crystal	symmetry	theory	F$_{vib}$(50 K) [meV per atom]	F$_{vib}$(100 K) [meV per atom]	F$_{vib}$(200 K) [meV per atom]	F$_{vib}$(298 K) [meV per atom]	F$_{vib}$(600 K) [meV per atom]	F$_{vib}$(1000 K) [meV per atom]
Si(SeO$_3$)$_2$	P2$_1$/c	r²SCAN	83	82	75	62	-10	-159